According to PBEsol, Zr substituting for Hf at the (-111) twin boundary in monoclinic HfO2 (charge 0, one solute atom per 1.32 nm²) (remark: not checked against measurements) has a lowest segregation energy, referenced to a substitutional site in bulk HfO2 (negative values favour segregation) of -0.08 eV.